First-principles data

r2SCAN gives the (211) face of Co8 Si1 (I4/mmm, no. 139) a workfunction of 4.43 eV.
r2SCAN gives the (110) surface of LuTcN3 (Pnma) a workfunction of 5.55 eV.
r2SCAN predicts that Co7 Zn1 (Fm-3m, no. 225) has a bulk modulus B of 193 GPa.
PBEsol+DMFT at 600 K with a fixed double counting, paramagnetic gives Fe3 Ge3 Sc2 Zr1 (Pnma, no. 62) (double counting: fixed, bands: pbesol, kelvin: 600) a calculated paramagnetic-phase band gap from dynamical mean-field theory of 0.0 eV, a correlation-induced mass enhancement calculated with DMFT of 1.37, a γ per formula unit (DMFT) of 19.0 mJ/(mol K²), a largest long-lived local moment along one axis in paramagnetic DMFT of 0.38 Bohr magnetons and a largest DMFT instantaneous on-site magnetic moment (z component) of 1.79 Bohr magnetons.
r2SCAN+U predicts that H1 O2 V1 (Pc, no. 7) (remark: not an altermagnet) has a degree of spin polarisation of a current flowing in the best direction of 0.00 %, a largest altermagnetic band splitting of 0.00 eV and a mean altermagnetic band splitting of 0.000 eV.
r2SCAN predicts that Cd1 O5 Zn4 (P3m1, no. 156) has a net magnetic moment μ of 0.01 μB/atom.
r2SCAN+rVV10 predicts that B1 Ge1 O5 P1 (Pmmn, no. 59) has a volumetric mass density of 2.71 g/cm3, an E<sub>compound</sub> − E<sub>competing</sub> phases of 278 meV atom⁻¹ and a cohesive energy (E<sub>coh</sub>) of 5.49 eV per atom.
r2SCAN gives As2 Au2 Ca1 Sr1 (P-3m1, no. 164) a V/N of 23.5 A^3/atom.
r2SCAN+U+rVV10 predicts that As2 F13 Fe1 (Pnma, no. 62) has a V/N of 13.3 A^3/atom.
r2SCAN gives Au1 F6 Y1 (C2/c, no. 15) an E<sub>form</sub> of -2.77 eV per atom.
r2SCAN gives As1 Cr1 Zr1 (Pnma, no. 62) a V/N of 16.9 A^3/atom.
PBEsol against the same mixture relaxed again predicts that Ca2 Se1 Y1 (P4/nmm, no. 129) (compare: mixture) has an energy above the competing phase assemblage at the GGA-PBEsol level of 109 meV atom⁻¹.
r2SCAN predicts that Cu5 Si2 (Pmmn, no. 59) has a volumetric mass density of 7.41 g/cm3, an E<sub>compound</sub> − E<sub>competing</sub> phases of 33 meV atom⁻¹, a cohesive energy (E<sub>coh</sub>) of 4.15 eV per atom and a DOS at E<sub>F</sub> of 0.26 per eV per atom.
r2SCAN gives Al2 Ge1 S1 (I-42d, no. 122) a V/N of 21.9 A^3/atom.
PBEsol predicts that In7 Si1 (P2<sub>1</sub>/m, no. 11) has a net magnetic moment μ of 0.00 μB/atom.
r2SCAN predicts that HfFeSi3 (Cmmm) has an E<sub>form</sub> of -0.35 eV per atom.
r2SCAN+U gives Mo1 Ni3 O6 (P-3m1, no. 164) a volumetric mass density of 5.69 g/cm3 and an E<sub>compound</sub> − E<sub>competing</sub> phases of 126 meV atom⁻¹.
r2SCAN predicts that the (11-2) surface of ZrNb3Mn4Si4 (Pm) has a surface energy per unit area of 2.17 J m-2.
r2SCAN predicts that the (21-30) surface of Ti2Fe3Al (P63/mmc) has a workfunction of 3.90 eV.
r2SCAN gives Ga2 Li2 Mn3 Te8 (P-4, no. 81) a bulk modulus B of 27 GPa.
derived from G0W0 from HSE06 gives As4 Br9 In3 (R3m, no. 160) (start: HSE06) a ΔE<sub>g</sub> (G₀W₀ − HSE06) of 0.86 eV.
r2SCAN+U predicts that Fe1 O3 V1 (Pna2<sub>1</sub>, no. 33) has a calculated electronic band gap of 1.05 eV.
r2SCAN+rVV10 predicts that NiZrSe5 (Pmn21) has an E<sub>form</sub> of -0.76 eV per atom.
r2SCAN+rVV10 gives Ge2WSe7 (C2/m) a V/N of 24.3 A^3/atom.
r2SCAN gives Fe1 In1 O5 P1 Th2 (P4/nmm, no. 129) a maximum local magnetic moment of 2.44 Bohr magnetons, a net magnetization of 0.00 T, a magnitude of the spin polarisation of the Fermi-level density of states of 0.00 % and an energetic preference for ferromagnetism over the lowest-lying alternative ordering of -296 meV per magnetic atom.
r2SCANh predicts that Ga2 Li1 Na1 Te4 (I-4, no. 82) has a calculated electronic band gap of 2.58 eV.
r2SCAN gives HfTa2W3 (R3m) a bulk modulus B of 233 GPa.
r2SCAN gives Ti3W4C5 (R-3m) a G-modulus of 159.3 GPa and a Young's modulus (Y) of 407 GPa.
PBEsol+DMFT at 600 K with a fixed double counting, paramagnetic gives Al1 B1 Fe1 (Cmcm, no. 63) (double counting: fixed, bands: pbesol, kelvin: 600) a calculated paramagnetic-phase band gap from dynamical mean-field theory of 0.0 eV, a correlation-induced mass enhancement calculated with DMFT of 2.35, a γ per formula unit (DMFT) of 19.6 mJ/(mol K²), a largest long-lived local moment along one axis in paramagnetic DMFT of 0.79 Bohr magnetons and a largest DMFT instantaneous on-site magnetic moment (z component) of 1.80 Bohr magnetons.
r2SCAN+U gives Fe2 Mo2 O10 Zn1 (P3m1, no. 156) a volumetric mass density of 4.39 g/cm3 and an E<sub>compound</sub> − E<sub>competing</sub> phases of 125 meV atom⁻¹.
r2SCAN predicts that Ca1 O2 Pt1 (P4/mbm, no. 127) has a calculated electronic band gap of 0.69 eV.
r2SCAN gives Cr3Pd (Pm-3n) a net magnetic moment μ of 0.00 μB/atom.